Simulation summary

hexagonal close-packed ruthenium, O(i)^0, 36-atom host supercell, chemical potentials taken from the elemental phases
functional: r2SCAN
remark: doubtful: it includes the strain energy of another functional's geometry
E_form: 1.5 eV

CdZnS2 (space group #160), V(Cd)^0 (site 2 of 2), 32-atom host supercell, chemical potentials taken from the elemental phases
functional: PBEsol
remark: doubtful
E_form: 3.5 eV

Ga5AlAs6 (space group #156), Al(i)^0, 36-atom host supercell, chemical potentials taken from the elemental phases
functional: r2SCAN
remark: doubtful: it includes the strain energy of another functional's geometry
E_form: 2.4 eV

Sn3Ge7 (space group #8), V(Ge)^0 (site 2 of 7), 30-atom simulation cell, Sn-rich chemical potentials
functional: PET-OMat-S (machine-learned potential)
E_form: 2.2 eV

Ge2SSe, V(Se)^0 in a sheet, 32-atom host supercell, chemical potentials taken from the elemental phases
functional: revPBE
remark: doubtful: it includes the strain energy of another functional's geometry
E_form: 1.6 eV

SnGe3Si8 (space group #156), Li(i)^0, 36-atom host supercell, chemical potentials taken from the elemental phases
functional: MACE-MPA-0 (machine-learned potential)
E_form: 0.0 eV

MgZnSn2O6 (space group #146), Zn(i)^0, 40-atom host supercell, chemical potentials taken from the elemental phases
functional: MACE-MPA-0+D3(BJ) (machine-learned potential)
E_form: 1.9 eV

TiSn3O8 (space group #65), V(Sn)^0 (site 2 of 2), 24-atom host supercell, chemical potentials taken from the elemental phases
functional: MACE-MPA-0 (machine-learned potential)
E_form: 11.1 eV

In2AlP3 (space group #156), V(P)^0 (next to 4 In), 24-atom host supercell, chemical potentials taken from the elemental phases
functional: PBEsol
remark: doubtful: it includes the strain energy of another functional's geometry
E_form: 2.3 eV

copper thiochromite (space group #141), O(i)^0, 28-atom host supercell, chemical potentials taken from the elemental phases
functional: PBEsol
E_form: -0.1 eV

manganese metavanadate (space group #12), v(O)^0 (site 3 of 3), 27-atom host supercell, chemical potentials taken from the elemental phases
functional: PBEsol
E_form: 4.1 eV

Sn2GeSeTe2 (space group #156), Sn(Se)^0, 24-atom host supercell, chemical potentials taken from the elemental phases
functional: LDA
remark: doubtful
E_form: 1.4 eV

LaIn3 (space group #221), H(i)^0, 32-atom simulation cell, La-rich chemical potentials
functional: SevenNet-0 (machine-learned potential)
E_form: 0.2 eV

FeSi-type ruthenium monosilicide, Ru(Si)^0, 32-atom simulation cell, Si-rich chemical potentials
functional: SevenNet-0 (machine-learned potential)
E_form: 3.4 eV

germanium (space group #96), V(Ge)^0 (site 1 of 2), 24-atom host supercell, chemical potentials taken from the elemental phases
functional: PBE
E_form: 1.9 eV

Sr2FeH6 (space group #225), V(H)^0, 36-atom host supercell, chemical potentials taken from the elemental phases
functional: PBE
E_form: 1.5 eV

Heusler LiAg2Sn, V(Sn)^0, 32-atom host supercell, chemical potentials taken from the elemental phases
functional: PBE
remark: doubtful: it includes the strain energy of another functional's geometry
E_form: 1.0 eV

HfTaSi2 (space group R-3m), neutral Ta-on-Hf antisite, 28-atom cell, from the pure elements
functional: PBE
remark: doubtful: it includes the strain energy of another functional's geometry
E_form: 1.1 eV

Mg2Zn5O7 (space group #160), V(Zn)^0 (site 3 of 5), 42-atom host supercell, chemical potentials taken from the elemental phases
functional: MACE-MPA-0 (machine-learned potential)
E_form: 4.7 eV

GaAlO3 (space group #160), V(Ga)^0 (6-fold site), 40-atom host supercell, chemical potentials taken from the elemental phases
functional: PET-OMat-S (machine-learned potential)
E_form: 8.2 eV

YScGaN3 (space group #156), N(i)^0, -3% biaxial (0001) strain, 24-atom supercell, elemental reference states
functional: WC
remark: doubtful: it includes the strain energy of another functional's geometry
E_form: 3.0 eV

MgZnSiGeO6 (space group R3), neutral Ge-on-Mg antisite, 40-atom cell, from the pure elements
functional: PBE+D3
remark: doubtful: it includes the strain energy of another functional's geometry
E_form: 5.2 eV

BST50 (space group #38), O(i)^0, 30-atom host supercell, chemical potentials taken from the elemental phases
functional: r2SCAN
remark: doubtful: it includes the strain energy of another functional's geometry
E_form: 1.5 eV

GeSi2O6 (space group #5), Li(i)^0, 36-atom host supercell, chemical potentials taken from the elemental phases
functional: PBEsol+D3(BJ)
remark: doubtful: it includes the strain energy of another functional's geometry
E_form: -0.5 eV